Calculated properties

Crystal  Space group  System  Functional  Remark  Result
3C-SiC  F-43m  Ni on Si's site, charge +2, no free-carrier scattering  r2SCAN + T-matrix and Boltzmann transport  this method missed its lab check on dopants that give free carriers; the defect's scattering is probably a little low; may not be converged in the phonon mesh  threshold defect concentration (lowering the lattice thermal conductivity at 300 K by 10%) 4.8e+18 cm⁻³; threshold defect concentration (lowering the lattice thermal conductivity at 300 K by 50%) 9.7e+19 cm⁻³
silicon-I  -  substitutional F (F_Si), q = 0, S = 1/2, F displaced from the lattice site, akin to an interstitial–vacancy complex  r2SCAN + T-matrix and Boltzmann transport  this method missed its lab check; leaves out scattering by the defect's spin or reorientation; rough, as its spin state depends on the k-points; rough, as an atom is too loosely held to be harmonic  threshold defect concentration (lowering the lattice thermal conductivity at 300 K by 10%) 1.5e+18 cm⁻³; threshold defect concentration (lowering the lattice thermal conductivity at 300 K by 50%) 2.8e+19 cm⁻³
monoclinic hafnia  P21/c  Ti replacing Hf (Ti_Hf), neutral defect, directionally averaged  r2SCAN + T-matrix and Boltzmann transport  this method missed its lab check; the host's anharmonic force constants fit less well than usual  threshold defect concentration (lowering the lattice thermal conductivity at 300 K by 10%) 1.6e+20 cm⁻³
monoclinic gallium(III) oxide  -  Ta replacing Ga (Ta_Ga), octahedrally coordinated Ga site, q = +2, without phonon-carrier scattering, orientation-averaged  HSE06 (partly with r2SCAN force constants) + T-matrix and Boltzmann transport  the same calculation in r2SCAN missed its lab check on dopants that give free carriers; the defect's scattering is probably a little low  threshold defect concentration (lowering the lattice thermal conductivity at 300 K by 10%) 2.7e+19 cm⁻³; threshold defect concentration (lowering the lattice thermal conductivity at 300 K by 50%) 5.3e+20 cm⁻³
rutile stannic oxide  P42/mnm  Ni replacing Sn (Ni_Sn), neutral defect, directionally averaged  PBEsol (partly with r2SCAN force constants) + T-matrix and Boltzmann transport  the same calculation in r2SCAN missed its lab check  threshold defect concentration (lowering the lattice thermal conductivity at 300 K by 10%) 4.5e+19 cm⁻³; threshold defect concentration (lowering the lattice thermal conductivity at 300 K by 50%) 7.6e+20 cm⁻³
zinc-blende aluminum arsenide  -  Si replacing Al (Si_Al), q = +1, no scattering by free electrons or holes  PBEsol (partly with r2SCAN force constants) + T-matrix and Boltzmann transport  the same calculation in r2SCAN missed its lab check on dopants that give free carriers; the defect's scattering is probably a little low  threshold defect concentration (lowering the lattice thermal conductivity at 300 K by 10%) 4.3e+19 cm⁻³; threshold defect concentration (lowering the lattice thermal conductivity at 300 K by 50%) 7.6e+20 cm⁻³
cubic boron nitride  F-43m  interstitial H (H_i), q = +1, no scattering by free electrons or holes  r2SCAN + T-matrix and Boltzmann transport  this method missed its lab check on dopants that give free carriers; the defect's scattering is probably a little low; rough, as an atom is too loosely held to be harmonic  threshold defect concentration (lowering the lattice thermal conductivity at 300 K by 10%) 7.8e+18 cm⁻³; threshold defect concentration (lowering the lattice thermal conductivity at 300 K by 50%) 1.4e+20 cm⁻³
zinc-blende gallium(III) arsenide  F-43m  Ag replacing Ga (Ag_Ga), q = -2, no scattering by free electrons or holes  PBEsol (partly with r2SCAN force constants) + T-matrix and Boltzmann transport  the same calculation in r2SCAN missed its lab check on dopants that give free carriers; the defect's scattering is probably a little low  threshold defect concentration (lowering the lattice thermal conductivity at 300 K by 10%) 6.8e+18 cm⁻³; threshold defect concentration (lowering the lattice thermal conductivity at 300 K by 50%) 1.9e+20 cm⁻³
sapphire (aluminum oxide)  -  Ga replacing Al (Ga_Al), neutral defect, directionally averaged  HSE06 (partly with r2SCAN force constants) + T-matrix and Boltzmann transport  the same calculation in r2SCAN missed its lab check  threshold defect concentration (lowering the lattice thermal conductivity at 300 K by 10%) 6.3e+19 cm⁻³
cubic BAs  F-43m  Al on B's site, neutral  r2SCAN + T-matrix and Boltzmann transport  this method missed its lab check  threshold defect concentration (lowering the lattice thermal conductivity at 300 K by 10%) 5.9e+17 cm⁻³; threshold defect concentration (lowering the lattice thermal conductivity at 300 K by 50%) 7e+18 cm⁻³
cubic boron phosphide  -  Sn replacing B (Sn_B), q = +1, no scattering by free electrons or holes  HSE06 (partly with r2SCAN force constants) + T-matrix and Boltzmann transport  the same calculation in r2SCAN missed its lab check on dopants that give free carriers; from a small supercell, whose images affect the defect strongly  threshold defect concentration (lowering the lattice thermal conductivity at 300 K by 10%) 1.1e+18 cm⁻³; threshold defect concentration (lowering the lattice thermal conductivity at 300 K by 50%) 2.6e+19 cm⁻³
w-aluminum nitride  -  interstitial Li (Li_i), q = +1, without phonon-carrier scattering, orientational average  HSE06 (partly with r2SCAN force constants) + T-matrix and Boltzmann transport  the same calculation in r2SCAN missed its lab check on dopants that give free carriers; the defect's scattering is probably a little low  threshold defect concentration (lowering the lattice thermal conductivity at 300 K by 10%) 2e+19 cm⁻³; threshold defect concentration (lowering the lattice thermal conductivity at 300 K by 50%) 3.7e+20 cm⁻³